DFT results

ZrNbW2N4 (space group No. 187); rev-vdW-DF2; D(E) averaged from about 0.4 eV below to about 0.4 eV above EF: 0.286 states/eV per atom
Hf2CuZn6 (space group P-3m1); PBEsol; D(E) averaged from about 0.4 eV below to about 0.4 eV above EF: 0.599 states/eV per atom
Y4Ir2Pd (space group C2/m); r²SCAN-L; D(E) averaged from about 0.4 eV below to about 0.4 eV above EF: 0.528 states/eV per atom
LuCuAl (space group No. 157), neutral Al_Cu center (6-fold site), 27-atom simulation cell; r2SCAN; D(E) averaged from about 0.4 eV below to about 0.4 eV above EF: 0.390 states/eV per atom